First-principles data

Decohesion at a (111) layer of tin atoms substituting for silicon in elemental silicon [Fd-3m] (Sn coverage 1.95 atoms nm⁻² or 1 per 4 primitive 1×1 cells, no net cell charge, cleavage through a 2.36 Å interlayer gap) was studied in r²SCAN, where its unrelaxed E<sub>sep</sub> (opening δ = 2.2 Å) equals 2.933 J m-2 and its unrelaxed cleavage energy at full separation equals 3.074 J m-2.